First-principles data

Calculations on VBeLa3S7 (P6_3, hexagonal) with r²SCAN (remark: may be too low, without LO-TO splitting) yield a highest phonon frequency of 543 cm-1.

Calculations on WScN3 (P2_1/m, monoclinic) with r²SCAN (remark: without LO-TO splitting) yield a highest zone-center phonon of 974 cm⁻¹.